aluminium nitride (AlN), Ga-H pair (Ga_Al–H_i), charge 0, spin 1/2, about Cs symmetry, nucleus: Al with 4 N at 1.90 to 1.92 Å and 1 H at 1.97 Å, 1.97 Å from the atom with the most spin, mean of 2 alike; PBEsol on HSE06 geometries (remark: this charge is never the stable one); ²⁷Al quadrupolar coupling constant: 2.20 MHz; Voronoi spin population of the atom: 0.008 electrons
alpha-Al2O3 (R-3c), Ga on Al's site next to La on Al's site, charge +1, spin 1/2, about C1 symmetry, nucleus: Al with 6 O at 1.85 to 1.98 Å, 1.87 Å from the atom with the most spin; r²SCAN on HSE06 geometries; ²⁷Al quadrupolar coupling constant: -2.32 MHz; Voronoi spin population of the atom: -0.005 electrons